DFT results

amorphous SiBCN with 8% H (modelled as Si28B24N54C8H10), reaction Si-N + H2O → Si-OH + H-N of one molecule with one Si-N bond, at one 1.81 Å bond picked for a low product, with the attacked Si bonded to 4 N, and the leaving N to 2 B and 1 Si at angles of 98° and 110° to the bond / r²SCAN on r²SCAN+rVV10 geometries (remark: the same calculation in r2SCAN+rVV10 missed its lab check on reaction energies; the glass is a bond-switching model; this glass's gap and easiest reactions may be those of defects; the molecule splits at another bond first) / product-state energy with the free molecule plus empty glass as the zero of energy (negative = more stable) -3.02 eV